Simulation summary

Hg2GeSiAs4 [I-4, tetragonal]
functional: DFT-PBEsol
magnetic moment per atom: 0.00 Bohr magnetons per atom